Calculated properties

Q: What does rev-vdW-DF2 give for Ba2RuTaO6 (space group Fm-3m, #225)?
A: The density of states N(E) averaged over approximately EF ± 0.2 eV is 0.374 states/eV per atom, the spin polarization near EF is -76.77 % and the largest single-site spin moment (m_max) is 0.761 μB.

Q: What does HSE06 hybrid DFT give for Fr2CsBiH2F4 (space group I4/mmm, #139)?
A: The average electron effective mass is 1.01 m₀.

Task: estimate the HSE12s result for TaRu2In (space group Fm-3m, #225).
Answer: average volume per atom 15.6 Å^3/atom

Q: What does HSE06 hybrid DFT give for Au2AgSn2 (space group P-3m1, #164)?
A: The calculated bandgap energy is 0.00 eV.

Q: What does rigid-ion Morse (force field) give for Mg3ZnO4 (space group P3m1, #156) (-1% uniaxial strain along [0001])?
A: The energy relative to the unstrained structure is 0.455 meV per atom and the uniaxial normal stress (compression negative) is -1.180 GPa.

Task: estimate the SevenNet-l3i5 (machine-learned potential) result for MoRu2Ni (space group P-6m2, #187) (remark: without LO-TO splitting).
Answer: maximum zone-center phonon frequency (no LO-TO splitting) 252 cm^-1

Q: What does SCAN+rVV10 give for CsRbK2CdAs2 (space group R3m) (remark: doubtful: it includes the strain energy of another functional's geometry)?
A: The E_form is -0.50 eV per atom.

Task: estimate the HSE06 hybrid DFT result for Sc2Ni2Ge (space group Immm, #71) (+2% biaxial strain in the (010) plane) (remark: without LO-TO splitting).
Answer: maximum zone-center phonon frequency (no LO-TO splitting) 271 cm^-1

Task: estimate the GGA-PBEsol result for W3Ni2 (space group C2/m, #12).
Answer: lowest zone-center optical phonon frequency (negative if imaginary) 97.44 cm^-1

Q: What does DSH give for Ca4AsP11 (space group P1, #1)?
A: The calculated bandgap energy is 1.93 eV.

Task: estimate the RPA@r²SCAN result for Nb2MoPd (space group P4/mmm, #123).
Answer: E_form -0.16 eV per atom

Task: estimate the DFT-LDA result for Pb4SSe2Te (space group P4/mmm).
Answer: VRH shear modulus G 31.89 GPa, Young's modulus (Voigt–Reuss–Hill average) 80.67 GPa, elastic tensor component C11 101.4 GPa, elastic tensor component C12 61.26 GPa, elastic tensor component C13 10.69 GPa and elastic tensor component C33 146.5 GPa

Task: estimate the GGA-PBEsol result for Ta2NiSi2 (space group Immm, #71).
Answer: calculated bandgap energy 0.00 eV

Q: What does HSE06 hybrid DFT give for stannite-type Cu2ZnSiTe4 (at 6 GPa)?
A: The calculated bandgap energy is 1.23 eV.
As measured, Cu2ZnSiTe4 (tetragonal, I-42m) at ambient pressure has a band gap of 1.47 eV.

Q: What does HSE06 hybrid DFT give for B2 RuAl (space group Pm-3m, #221) (+1.5% biaxial strain in the (110) plane, other dimensions held) (remark: without LO-TO splitting)?
A: The maximum zone-center phonon frequency (no LO-TO splitting) is 308 cm^-1.

Q: What does DFT-LDA give for IrAsTe (space group Pmn2_1, #31) (+2% biaxial strain in the (100) plane)?
A: The energy relative to the unstrained structure is 12.33 meV per atom and the average in-plane stress (σxx + σyy)/2 (tensile > 0) is 4.829 GPa.

Q: What does r2SCAN meta-GGA give for LiO (space group P42/mnm) (at 3 GPa)?
A: The average high-frequency dielectric constant is 2.496, the mean long-wavelength refractive index is 1.580 and the optical birefringence (extraordinary minus ordinary) is -0.146.

Task: estimate the GGA-PBEsol result for Pt2CoAl3 (space group P4/mmm, #123) (+0.75% uniaxial strain along [110]).
Answer: density of states N(E) averaged over approximately EF ± 0.2 eV 0.565 states/eV per atom, energy relative to the unstrained structure 0.515 meV per atom and uniaxial normal stress (compression negative) 1.217 GPa

Task: estimate the HSE06 hybrid DFT result for Ta2NbC3 (space group P4/nmm).
Answer: E_form -0.72 eV per atom

Task: estimate the r2SCAN meta-GGA result for Nb2MoPt (space group Fm-3m).
Answer: D_calc 11.85 g cm⁻³, average distance from each atom to its closest neighbor 2.789 Å, lattice constant a 6.441 Å and mean distance d_avg of the 8 nearest atoms from the Pt site 2.789 Å

Task: estimate the B1WC result for TlCl2Br (space group Cm, #8).
Answer: calculated bandgap energy 2.99 eV

Q: What does GGA-PBEsol give for K2SrOsO6 (space group Fm-3m, #225)?
A: The bulk modulus is 80 GPa.

Q: What does GGA-PBEsol give for AlTaGe (space group P4/nmm)?
A: The average volume per atom is 17.3 Å^3/atom.

Task: estimate the HSE06 hybrid DFT result for In4GaBAs6 (space group C222, #21) (remark: doubtful: it includes the strain energy of another functional's geometry).
Answer: E_form -0.20 eV per atom